Simulation summary

LiTi3S6 in P-3m1, #164 by r²SCAN+rVV10 => ρ 3.20 g/cm^3, energy above the convex hull of competing phases 18 meV/atom, cohesive energy 5.06 eV/atom, density of states at the Fermi level 0.36 per eV per atom
LaPd4Al in P4/mmm by r2SCAN meta-GGA => bulk elastic modulus 128 GPa
Y2Te5O13 in P-1, #2 by r²SCAN+rVV10 => ρ 5.64 g/cm^3, energy above the convex hull of competing phases 5 meV/atom, cohesive energy 4.83 eV/atom
BaRu(SO4)2 in P-3, #147 by HSE06 hybrid DFT => atomic volume 14 Å³ per atom